Calculated properties

wurtzite CdSe in P63mc, interstitial Ar, with the pure elements as reservoirs by r2SCAN+rVV10 with HSE06 band edges (remark: a lower state may be missing; not checked against measurements) => defect formation energy E^f for a mid-gap Fermi level 1.66 eV, lowest-formation-energy charge state at midgap 0.00 e
rhombohedral dibismuth triselenide, interstitial Ta atom, chemical potentials referenced to the elemental phases by rev-vdW-DF2 with HSE06 band edges (remark: a lower state may be missing; an unsure finite-size correction; not checked against measurements) => defect formation energy E^f for a mid-gap Fermi level 0.02 eV, lowest-formation-energy charge state at midgap 5 e
cubic ordered Mg$_{0.75}$Cd$_{0.25}$Te in P$\bar{4}$3m, #215, Ti incorporated on the Mg sublattice, ordered alloy, elemental reference states for all atomic chemical potentials by r2SCAN+rVV10 with HSE06 band edges (remark: not checked against measurements) => defect formation energy E^f for a mid-gap Fermi level 1.32 eV, lowest-formation-energy charge state at midgap 0.00 e
Al7BN8 in Cm, Gd on Al's site, an ordered alloy, on the 4b site with 4 N neighbours at a mean 1.90 Å, with the pure elements as reservoirs by r2SCAN with HSE06 band edges (remark: not converged with the cell's size; the guest's 4f shell is frozen; not checked against measurements) => defect formation energy E^f for a mid-gap Fermi level 1.90 eV, lowest-formation-energy charge state at midgap 0.00 e
cubic ordered In$_{0.25}$Al$_{0.75}$P in P$\bar{4}$3m, #215, Bi incorporated on the P sublattice, ordered alloy, elemental reference states for all atomic chemical potentials by HSE (remark: not checked against measurements) => defect formation energy E^f for a mid-gap Fermi level 1.91 eV, lowest-formation-energy charge state at midgap 0.00 e, formation energy in the +1 charge state with the Fermi level at the valence band maximum 1.68 eV, formation energy in the 0 charge state with the Fermi level at the valence band maximum 1.91 eV
Si2CN4 in Aea2, Cd on C's site, with the pure elements as reservoirs by rev-vdW-DF2 with HSE06 band edges (remark: not converged with the cell's size; not checked against measurements) => defect formation energy E^f for a mid-gap Fermi level 3.07 eV, lowest-formation-energy charge state at midgap 0.00 e
cubic ordered Ga$_{0.75}$Al$_{0.25}$P in P$\bar{4}$3m, #215, C incorporated on the P sublattice, ordered alloy, elemental reference states for all atomic chemical potentials by r2SCAN with HSE06 band edges (remark: not checked against measurements) => defect formation energy E^f for a mid-gap Fermi level 2.25 eV, lowest-formation-energy charge state at midgap -1 e
sphalerite-type cadmium(II) telluride, interstitial Ar atom, chemical potentials referenced to the elemental phases by rev-vdW-DF2 with HSE06 band edges (remark: a lower state may be missing; not checked against measurements) => defect formation energy E^f for a mid-gap Fermi level 1.69 eV, lowest-formation-energy charge state at midgap 0.00 e
monoclinic BiSbTe$_{3}$ in P2/m, #10, Re incorporated on the Sb sublattice, ordered alloy, elemental reference states for all atomic chemical potentials by r2SCAN+rVV10 with HSE06 band edges (remark: an unsure finite-size correction; not checked against measurements) => defect formation energy E^f for a mid-gap Fermi level 1.83 eV, lowest-formation-energy charge state at midgap 1 e
cubic ordered In$_{0.25}$Al$_{0.75}$As in P$\bar{4}$3m, #215, Nb incorporated on the Al sublattice, atomically ordered alloy, growth limit most favourable to defect formation, niobium and aluminum chemical potentials of -0.8 and -0.47 eV, respectively, measured from the elements by r2SCAN with HSE06 band edges (remark: not checked against measurements) => defect formation energy E^f for a mid-gap Fermi level 2.36 eV
HfZrO4 in P21, Cd on Hf's site, an ordered alloy, with the pure elements as reservoirs by HSE (remark: a hybrid suits this metal reservoir poorly; not checked against measurements) => defect formation energy E^f for a mid-gap Fermi level 7.85 eV, lowest-formation-energy charge state at midgap -2 e, formation energy in the 0 charge state with the Fermi level at the valence band maximum 11.21 eV, formation energy in the -2 charge state with the Fermi level at the valence band maximum 13.58 eV
cubic ordered AlSb$_{0.125}$As$_{0.875}$ in F$\bar{4}$3m, #216, Sn incorporated on the Al sublattice, ordered-alloy host, Wyckoff position 16e, coordinated by 4 As atoms (mean bond length 2.48 Å), elemental reservoirs by r2SCAN with HSE06 band edges (remark: not checked against measurements) => defect formation energy E^f for a mid-gap Fermi level 1.19 eV, lowest-formation-energy charge state at midgap 1 e
cubic ordered Mg$_{0.125}$Zn$_{0.875}$Se in F$\bar{4}$3m, #216, K incorporated on the Zn sublattice, ordered alloy, 4b site with 4 Se nearest neighbors at an average distance of 2.47 Å, chemical potentials set to those of the pure elements by HSE (remark: a lower state may be missing; not checked against measurements) => defect formation energy E^f for a mid-gap Fermi level 1.53 eV, lowest-formation-energy charge state at midgap -1 e, formation energy in the +1 charge state with the Fermi level at the valence band maximum 2.03 eV, formation energy in the 0 charge state with the Fermi level at the valence band maximum 2.27 eV, formation energy in the -1 charge state with the Fermi level at the valence band maximum 2.78 eV
rhombohedral diantimony tritelluride, Ba incorporated on the Sb sublattice, chemical potentials referenced to the elemental phases by HSE (remark: an unsure finite-size correction; not checked against measurements) => defect formation energy E^f for a mid-gap Fermi level -3.07 eV, lowest-formation-energy charge state at midgap -1 e, formation energy in the -1 charge state with the Fermi level at the valence band maximum -2.83 eV
trigonal tellurium, interstitial Pt atom, chemical potentials referenced to the elemental phases by rev-vdW-DF2 with HSE06 band edges (remark: an unsure finite-size correction; a lower state may be missing; not checked against measurements) => defect formation energy E^f for a mid-gap Fermi level 0.62 eV, lowest-formation-energy charge state at midgap 0.00 e
cubic zinc monosulfide, Zr incorporated on the Zn sublattice, chemical potentials referenced to the elemental phases by r2SCAN with HSE06 band edges (remark: not checked against measurements) => defect formation energy E^f for a mid-gap Fermi level 0.01 eV, lowest-formation-energy charge state at midgap 2 e